An ordered monolayer of the phosphonic acid C11H23O3P (R-PO(OH)2 → RPO3H* + H*, R = undec-10-enyl, H* on a surface anion) on clean rutile TiO2(110) (surface density 5.23 molecules per nm², 2 in each cell) was studied in BEEF-vdW on rev-vdW-DF2 geometries (remark: not checked against measurements; sensitive to the slab's thickness; not every molecule is bonded to the surface; protons moved, so the layer isn't quite the equation's product), where its reaction energy per molecule (from the uncoated surface and the gas, negative if favourable) equals -1.86 eV.

An ordered monolayer of the thiol C12H10S (R-SH → RS* + H*, R = biphenyl-4-yl, H* on a surface anion) on bare wurtzite ZnO(10-10) (3.98 molecules per nm², 2 per cell) was studied in optB88-vdW on rev-vdW-DF2 geometries (remark: not checked against measurements), where its reaction energy per molecule (from the uncoated surface and the gas, negative if favourable) equals -2.86 eV.

An ordered monolayer of the alcohol C18H38O (R-OH → RO* + ½ H2, R = octadecyl) on unmodified rhodium (111) (surface density 4.02 molecules per nm², 1 in each cell) was studied in r2SCAN+rVV10 on rev-vdW-DF2 geometries (remark: not checked against measurements), where its reaction energy per molecule (from the uncoated surface and the gas, negative if favourable) equals -2.02 eV and its work function of the uncoated surface equals 5.24 eV.

Within BEEF-vdW on rev-vdW-DF2 geometries, an ordered monolayer of the phosphonic acid C2H7O3P (R-PO(OH)2 → RPO3H* + ½ H2, R = ethyl) on clean (110) facet of NiAl (surface density 3.46 molecules per nm², 2 in each cell) (remark: not checked against measurements) is found to have a reaction energy per molecule (from the uncoated surface and the gas, negative if favourable) of -2.08 eV and a work function of the uncoated surface of 4.91 eV.

Within r2SCAN+rVV10 on rev-vdW-DF2 geometries, an ordered monolayer of the sulfonic acid C10H5F17O3S (R-SO3H → RSO3* + H*, R = 1H,1H,2H,2H-perfluorodecyl, H* on a surface anion) on clean rutile SnO2(110) (surface density 1.86 molecules per nm², 2 in each cell) (remark: not checked against measurements; sensitive to the slab's thickness) is found to have a reaction energy per molecule (from the uncoated surface and the gas, negative if favourable) of -4.24 eV.

An ordered monolayer of the phosphonic acid C6H7O3P (R-PO(OH)2 → RPO3* + H2, R = phenyl) on bare Pt(111) (5 molecules per nm², 2 per cell) was studied in BEEF-vdW on rev-vdW-DF2 geometries (remark: not checked against measurements), where its reaction energy per molecule (from the uncoated surface and the gas, negative if favourable) equals 0.54 eV and its work function of the uncoated surface equals 5.91 eV.